Computed values

ZrTiN2 in Cmmm, Sn substituting for Ti (site 2 of 2), 25% Sn by rSCAN -> density of states within about 0.4 eV of the Fermi energy 0.320 states/eV per atom
Fe2Co21B6 in Fm-3m, neutral B vacancy, 29-atom cell, from the pure elements by SevenNet-0 (machine-learned potential) -> defect formation energy 1.59 eV
Ba2HfZrO6 in P4/mmm by HSE06 -> theoretical energy gap 4.92 eV
Ti4Co4SbAs3 in P-43m by PBEsol -> bulk modulus B 172 GPa
L10 NiZn in P4/mmm by PBEsol -> density of states within about 0.2 eV of the Fermi energy 0.313 states/eV per atom
Li4CaPbTa4O14 in Cmmm by MACE-MPA-0 (machine-learned potential) -> Γ-point frequency of the computational cell's topmost phonon branch 898.3 cm⁻¹
TiMo3N4 in P-3m1, S_N (next to 3 Mo and 3 Ti), 25% S substitution by PBE -> density of states within about 0.4 eV of the Fermi energy 0.503 states/eV per atom
In2PSb in P3m1 by MACE-MPA-0 (machine-learned potential) -> volume per atom 31.2 Å³/atom
fcc Cu, (311) slab, d_slab = 10.8 Å by PBEsol -> mean distance to the closest neighbouring atom 2.467 Å, slab thickness between the outermost nuclei 9.435 Å, separation of the closest pair of atoms 2.435 Å
Zr2Si2SO7 in Cm by SCAN -> hole effective mass (harmonic mean over directions) 1.572 m_0
wurtzite-derived MgGeN2, (100) slab, d_slab = 13.9 Å by LDA -> ionisation energy 4.94 eV
CoPd in R-3m, (11-20) surface, 5.4 Å film by PBE -> density of states within about 0.2 eV of the Fermi energy 1.284 states/eV per atom, spin polarization near the Fermi level -78.46 %, max. atomic spin moment m_s 2.088 Bohr magnetons
Ca3Hg3As2P in P-62m by PET-OMAD-S (machine-learned potential) -> volume per atom 22.7 Å³/atom
CdSiCS in P3m1 by GLLB-SC -> theoretical energy gap 1.59 eV
beta-MnO2 in P42/mnm, v_Mn^0, 24 atoms per supercell by PBEsol -> density of states within about 0.4 eV of the Fermi energy 0.480 states/eV per atom, spin polarization near the Fermi level -15.10 %, net magnetic moment of the simulation cell (spin only) 3.471 Bohr magnetons, max. atomic spin moment m_s 2.249 Bohr magnetons
MgZrN2 in R-3m by PBE -> a 3.220 Å, unit cell dimension c 15.43 Å